compound & system & theory & result \\
\hline
the reactant complex of the gas-phase ligand exchange Hf(N(CH3)2)3Cp + SiH2Cl2 → Hf(N(CH3)2)2CpCl + SiH2ClN(CH3)2 & singlet & ωB97X-D3(BJ) & r_Hf–N (bond cleaved in the reaction) 2.30 Å; Hf–N Mayer BO (bond cleaved in the reaction) 0.42; r_Si–Cl (bond cleaved in the reaction) 2.08 Å; Si–Cl Mayer BO (bond cleaved in the reaction) 1.12; r_Hf–Cl (bond formed during the reaction) 4.09 Å; MBO of the Hf–Cl bond that forms in the reaction 0.04 \\
first transition state in the aqueous cleavage of the Hf-N bond of HfF3-NH2 (a cluster model of the oxidised surface of a nitride of Hf) by HF2⁻ & 3 further explicit waters, etchant at 1 mol/L, a path on which the metal first binds the new group; at this point: Hf-F forms and H transfer & B3LYP-D4/C-PCM & Hf–N distance to the leaving group 2.373 Å; imaginary frequency magnitude 123 cm-1; forming Hf–F bond distance 2.826 Å; angle between the incoming and leaving groups at the reaction center 64 degrees \\